Calculations on the reaction Rh(hfac)(CO)2* → Rh(hfac)(CO)* + CO* on Rh(111) precovered with 5.7 CO per nm² (1.57 nm² cell, hfac: hexafluoroacetylacetonate) with r2SCAN+rVV10//rev-vdW-DF2 (remark: the same calculation in rev-vdW-DF2 missed its lab check on clean surfaces' barriers; the slab's lower magnetic state isn't used) yield a reaction barrier measured from the adsorbed reactant of 0.38 eV, an E_TS relative to the gas-phase reactant of -3.14 eV and a difference in gas-referenced transition-state energy between the covered and clean surfaces (covered − clean) of 0.68 eV.